Formula, Symmetry, Case, Functional, Result
monoclinic HfO2, "P2_1/c, No. 14", "Hf-site Ru, net spin 3 μB at charge +1 and 2 μB at charge 0", HSE06 hybrid DFT, mass-weighted atomic displacement between the relaxed +1 and 0 charge states 1.69 amu^½ Å; maximum displacement of any atom between the q = +1 and q = 0 geometries 0.14 angstrom
beta-Si3N4, -, "Si-site Au, net spin 1 μB at charge -2 and 0 μB at charge -3", HISS, mass-weighted atomic displacement between the relaxed -2 and -3 charge states 7.17 amu^½ Å; maximum displacement of any atom between the q = -2 and q = -3 geometries 0.48 angstrom